DFT results

compound, symmetry, functional, DOS(EF) [per eV per atom]
Ti3Ga2O, No. 213, r²SCAN, 0.22
HfTiMo4, F-43m, r²SCAN, 0.50
Y2CrZnAs2O2, No. 115, r²SCAN, 0.17
VNi4Ga, C2/m, r²SCAN, 0.63
Y6SnS4, No. 63, r²SCAN, 0.41
Ti5Au2Al, No. 139, r²SCAN, 0.49
Zr2PtAuAl2, No. 187, r²SCAN, 0.46
Ag5SbS6, No. 12, r²SCAN, 0.44
BaCa2Si2, P21/m, r²SCAN, 0.27
Hg2SnSiAs4, No. 82, r²SCAN+rVV10, 0.002
Ba2RuPdGa6, R-3m, r²SCAN, 0.38
Ti4RhPd, No. 65, r²SCAN, 0.65